At the PBEsol ΔSCF on r²SCAN+rVV10 geometries level, a surface Hf atom (bonded to 6 O, and to Br of the adsorbate; 1.3 Å below the adsorbate-free surface's top heavy atom; one of 4 alike) beside reacted SiBr4 (split into Br3Si (on Hf and O) and Br (on Hf)) on clean monoclinic HfO2(-111) slab (adsorbed at an areal density of 0.76/nm²) (remark: its lab check passed, but had no case like this; other products may be lower; less sure for a transition metal in a compound) shows a Hf 4f7/2 chemical shift referenced to the substrate's own Hf 4f7/2 line of 0.00 eV.